Computed values

According to r2SCAN-D4//ωB97X-D3(BJ), the product complex of the gas-phase abstraction Ir(Me-amd)(CO)2 + OH → Ir(CH3NC(CH3)NCH2)(CO)2 + H2O (doublet; Me-amd: N,N'-dimethylacetamidinate) (remark: not checked against measurements) has a ΔH(298 K) relative to separated reactants of -159.1 kJ mol⁻¹.
According to r2SCAN ΔSCF on r2SCAN+rVV10 geometries, a surface Al atom (bonded to F and 3 N; 1.7 Å below the adsorbate-free surface's top heavy atom) beside reacted SiH2Cl2 (split into ClH2Si (on Al and F) and Cl (on Al)) on partially F-terminated AlN(0001) (three F to every four top Al atoms) (areal coverage of 1.00 per square nanometer) (remark: its lab check passed, but had no case like this; the slab has an unscreened polarization field; other products may be lower) has an Al 2p3/2 core-level shift from the substrate line (final-state part only) of 0.42 eV.
At the rev-vdW-DF2 level, the reaction SiH4* + Cl* → SiH3* + HCl* on Si-terminated MnP-type RhSi(011) (axes b < a < c) precovered with 8.8 Cl per nm² (surface cell area 1.58 nm²) (remark: not checked against measurements) shows an energy change of the surface reaction, each species adsorbed on its own of -0.46 eV.
According to HSE06-D3(BJ)//r2SCAN+rVV10, the reaction Pd* + THF(g) → Pd(THF)* at a top Pd atom (originally bonded to 4 Cl) on α-PdCl₂ (110) (1.55 nm² surface cell) (remark: not checked against measurements; a state may be metastable) has a ΔE_uptake of the ligand of 0.06 eV.
According to rev-vdW-DF2, the reaction CHC(O)O* + O* → CC(O)O* + OH* on Rh(100) (remark: this method missed its lab check) has a transition-state energy relative to the separately adsorbed reactants of 0.83 eV.
At the DFT (PBEsol) level, Mg-substituted m-phase Hf₀.₇₅Zr₀.₂₅O₂ (P21/c) with a Mg cation fraction of 3.12% and a compensating O-vacancy fraction of 1.56% (cell and ions relaxed to zero stress, single Hf₂₃Zr₈MgO₆₃ SQS cell) (remark: not checked against measurements) shows a smallest of the three pseudocubic lattice parameters of 5.111 Å, an intermediate pseudocubic lattice parameter of 5.172 Å and a longest pseudocubic lattice parameter of 5.280 Å.
According to ωB97M-V/C-PCM//B3LYP-D4 with no outer waters and a literature proton hydration energy, the aqueous half-reaction [Cu(C5HF6O2)(H2O)4]⁺ + e⁻ ⇌ [Cu(C5HF6O2)(H2O)2] + 2 H2O (ligand, in any protonation state: hexafluoroacetylacetonate) (remark: the same calculation in ωB97M-V/SMD missed its lab check) has a standard electrode potential vs SHE of 0.57 V.
At the r2SCAN on r2SCAN+rVV10 geometries level, the reaction Si-N + HCl → Si-Cl + H-N of one molecule with one Si-N bond in Hf₂Si₂O₅N₂ glass (cleavage of one 1.7 Å bond selected for a low-lying TS, attacked Si coordinated to 3 O and 1 N, departing N to 2 Si and 2 Hf at 88°, 121° and 142° relative to the cleaved bond) (remark: not checked against measurements; a learned potential made the glass; the search is unsure in glasses with a metal) shows an insertion energy of the intact molecule from the gas phase to a site beside the bond in the empty glass of 0.58 eV.
At the HSE06 hybrid DFT level, the Ca_Al-C_O associate in sapphire (aluminium oxide) (charge -1, spin 1, about C1 symmetry, nucleus: Al with 5 O at 1.86 to 2.01 Å and 1 C at 1.94 Å, 1.94 Å from the atom with the most spin) (remark: the isotropic part lacks core polarization) shows a smallest-magnitude principal component of A(²⁷Al) of 21.6 MHz, an intermediate-magnitude principal value of the ²⁷Al hyperfine tensor of 23.0 MHz and a largest-magnitude principal value of the ²⁷Al hyperfine tensor of 37.9 MHz.
According to r2SCAN+rVV10, the reaction O-H* + Sn(NMe2)4 → O-Sn(NMe2)3* + HNMe2 (first ligand exchange) on Ge(100)-(2×1) with OH-Ge-Ge-H dimers, all oriented the same way along the row (1.28 nm² surface cell) (remark: not checked against measurements) has an adsorption energy prior to reaction, negative for binding of -1.18 eV, a ΔE_rxn from the separated reactants to the separated products of -1.12 eV, a reaction energy for the lowest-energy site found, between separated reactants and separated products of -1.21 eV, an E(adsorbed products) − E(separated reactants), before desorption of -1.59 eV and an energy required to desorb the gaseous product of 0.46 eV.
At the LAK with a full core hole on r2SCAN geometries level, an O atom (neighbours In at 2.07 Å (which has 5 O), In at 2.10 Å (5 O), In at 2.13 Å (5 O); 2.63 Å from the defect) at an O vacancy (charge 0; the missing O was bonded to 3 In and 1 Zn; nearest metals In at 1.6 Å, In at 2.1 Å, In at 2.4 Å, Zn at 2.7 Å and In at 3.7 Å) in amorphous In-Zn-O with In:Zn = 2:1 (remark: such values missed their lab check; a learned potential made the glass; it may ionize in a larger cell) shows an O K-edge NEXAFS onset shift referenced to the same atom without the defect of 0.00 eV and an O K-edge NEXAFS centroid shift referenced to the same atom without the defect of 0.11 eV.
According to r2SCAN with a full core hole, an O atom (neighbours Ga at 1.85 Å (which has 4 O), Zn at 1.93 Å (5 O), Zn at 1.93 Å (4 O)) in a-InGaZnO (In:Ga:Zn = 1:1:4) (defect-free, melt-quenched sample 5, broadened by 1 eV, energy scale aligned to the experimental peak of ZnO) (remark: not checked against measurements; a learned potential made the glass) has an O K-edge absorption cross section at the 1st of 4 peaks of 1.10 Mb, an O K-edge XAS intensity at the top of peak 2 of 4 (as a cross section) of 0.95 Mb, an absolute height of the 3rd of 4 oxygen K-edge absorption peaks of 0.52 Mb and an O K-edge NEXAFS peak height (absolute cross section, 4th of 4 peaks) of 0.38 Mb.
At the r2SCAN+rVV10 level, the band of the antisymmetric C-H stretch of CH3 bonded to N (mixed with the antisymmetric C-H stretch of CH3 bonded to C; the higher in wavenumber of 2 such; 2 modes per cell) at the reacting site after the step N-H* + Mo(NtBu)2(NMe2)2 → N-Mo(NtBu)2(NMe2)* + HNMe2 on β-Si3N4(0001) with 6.0 NH2 and 6.0 NH per nm² (1.5 nm² cell) (remark: the product may have lower forms) shows an average bond length for the stretching mode of 1.093 Å, a Cartesian IFC between the bonded atoms in the bond direction of 29.7 eV/Å² and a band composition (share of the assigned motion) of 77 %.
At the LAK on r2SCAN geometries level, a Ga atom (bonded to 5 O; 3.14 Å from the defect) at interstitial H (charge -1; as H on metal; nearest metals Ga at 1.5 Å, Zn at 2.3 Å, Ga at 3.1 Å, Ga at 3.2 Å and Ga at 3.2 Å) in a-InGaZnO (In:Ga:Zn = 1:2:1) (remark: such values missed their lab check; a learned potential made the glass; usually not the lowest form at this charge) shows a nuclear quadrupole coupling constant C_Q of ⁷¹Ga of 11.1 MHz.
At the r2SCAN meta-GGA level, an O atom (bonded to 1 In and 2 Zn; 3.75 Å from the defect) at interstitial H (charge +1; as a hydroxyl; nearest metals In at 2.5 Å, In at 2.5 Å, In at 2.6 Å, In at 2.7 Å and In at 3.5 Å) in amorphous In-Zn-O with In:Zn = 1:2 (remark: such values missed their lab check; a learned potential made the glass; includes a lasting rearrangement of the glass) shows a NQCC C_Q for ¹⁷O of 3.97 MHz and an electric-field-gradient (EFG) asymmetry η of 0.27.
According to LAK on r2SCAN geometries, an O atom (bonded to 4 Zn; 3.36 Å from the defect) at an O vacancy (charge 0; the missing O was bonded to 4 Zn; nearest metals Zn at 1.6 Å, Zn at 1.7 Å, Zn at 1.8 Å, Zn at 2.0 Å and Zn at 3.4 Å) in amorphous In-Zn oxide (In:Zn = 1:5) (remark: such values missed their lab check; a learned potential made the glass) has a NQCC C_Q for ¹⁷O of -1.44 MHz.
According to optB86b-vdW on r2SCAN geometries, Ni on Mo's site in Mo3Si [Pm-3n] (rich limits set by the pure elements or spontaneous vacancies, ignoring other compounds) (remark: not checked against measurements) has a Ni impurity formation energy in the Mo-rich limit, referenced to bulk Ni of 1.20 eV and a Ni impurity formation energy in the Si-rich limit, referenced to bulk Ni of 0.79 eV.
According to rev-vdW-DF2, Si₂H₆* dissociation to SiH₃SiH₂* and H* on the Ni/Si-terminated NiSi(111) surface at a preadsorbed Cl coverage of 6.9 nm⁻² (surface cell area 1.16 nm²) (remark: the surface itself rearranges) has a Si-H bond length in the transition state (breaking bond) of 1.93 Å, a magnitude of the TS imaginary frequency with the slab atoms held fixed of 289 cm^-1, a net adsorbate charge at the transition state from Bader analysis of -0.02 e and an E_ZPE(TS) − E_ZPE(IS) of -0.08 eV.
According to HSE06 hybrid DFT, V_O near the a-La₂O₃/a-HfO₂ interface (0.5 Å into the amorphous La2O3 from interface 1, total charge +2, reaction: among the atoms of H in the O vacancy + H on a nearby anion, a step that breaks La-O, La-O, La-O, La-O, La-H, Hf-O, Hf-H and O-H and forms La-H, La-O, La-O, La-O, La-H, La-H, O-H, Hf-O and Hf-H) (remark: one path at one site in one model; a more direct path may be much lower; may include a change elsewhere in the stack; not checked against measurements) has a barrier height for the reverse reaction of 1.10 eV.
According to PBE0-D3(BJ)//ωB97X-D3(BJ), the gas-phase ion-pair formation e⁻ + La(NMe2)2(OH) → La(NMe2)2⁺ + OH⁻ + e⁻ (remark: not checked against measurements) has a thermochemical threshold at 0 K of 8.03 eV.
According to r2SCAN meta-GGA, the point defect Fᵢ in Ti₅Si₃ (pentatitanium trisilicide) [P6₃/mcm] (ground-state configuration, F adjacent to 6 Ti) has a F Bader charge of -0.87 e and a F Bader volume of 10.0 Å^3.
According to LAK on r2SCAN geometries, an In atom (neighbours O at 2.11, 2.14, 2.20 and 2.53 Å; nearest metal In at 3.30 Å; 2.01 Å from the defect) with the most spin in its sphere at an O vacancy holding one H (charge 0; as H on metal; the missing O was bonded to 2 In and 1 Ga; nearest metals In at 2.0 Å, Ga at 2.2 Å, Ga at 2.9 Å, In at 3.3 Å and In at 3.6 Å) in amorphous In-Ga-O with In:Ga = 3:1 (remark: a learned potential made the glass; it may ionize in a larger cell; this form is never the stable one in HSE06) has a s-projected atomic spin population (PAW sphere) of 0.222 electrons, an atomic p spin population (PAW sphere) of 0.074 electrons and a d contribution to the atomic spin moment inside the PAW sphere of -0.009 electrons.
At the LDA on r2SCAN+rVV10 geometries level, a free-standing (001) slab of antipolar orthorhombic (Pbca) HfO₂ with 6 cation layers (10.0 × 5.2 × 5.0 Å cell setting, bare surfaces, 2 Hf replaced by Gd in the 2nd cation layer and 1 O removed from the slab per 52 Å² cell) (remark: not checked against measurements; includes a move of the O vacancy to the surface) shows a dopant solution energy (bixbyite Gd₂O₃ consumed, monoclinic HfO₂ formed) of -0.072 eV per Gd and a vacuum-level step change ΔΔE_vac (doped minus undoped, dopant side minus opposite side) of 0.02 eV.
At the r2SCAN meta-GGA level, La interstitial in a-MgAl₂O₄ (electron chemical potential at midgap) (remark: not checked against measurements; a learned potential made the glass) shows a most stable charge state of 3 e.